With DFT (PBEsol), we obtain for In4Al2Sb3As3 in P-4m2 (-2.4% biaxial strain in the (001) plane) a cell volume per atom of 28.8 Å^3/atom.
With r²SCAN+D3(BJ), we obtain for C6H12N2PdS4 in P-1 (pressurized to 3 GPa) a cell volume per atom of 9.5 Å^3/atom.
With MS-PBEl, we obtain for Cr4N in Pm-3m (remark: doubtful: a missing or small moment may come from starting with too little spin, or none) a ΔH_f of 0.21 eV per atom.
Calculations on AlIn4P4Sb in Imm2 (pressurized to 1 GPa) with HSE06 hybrid DFT yield a strong-absorption onset (α = 10 μm⁻¹) of 2.596 eV, a reflectance (589 nm) of 30.45 %, a real refractive index (589 nm) of 3.443, a real refractive index (193 nm) of 1.475 and an Im(ñ) at 193 nm of 2.659.
With GLLB-SC, we obtain for Hf4S4Se6Sn in P3m1 a calculated direct band gap of 1.617 eV.
With vdW-DF, we obtain for HgMg2S3 in P3m1 a cell volume per atom of 25.2 Å^3/atom.
With r2SCAN meta-GGA, we obtain for Pb7SSe5Te in R3m (+3% [0001] uniaxial strain, lateral dimensions fixed) an average nearest-neighbor distance ⟨d_NN⟩ of 3.111 Å, a shortest Se–X distance (X in the first shell) of 3.110 Å and a longest Se bond length in the first coordination shell of 3.133 Å.
With WC, we obtain for V2MoCrN4 in P-6m2 (remark: doubtful: it includes the strain energy of another functional's geometry) a ΔH_f of -0.91 eV per atom.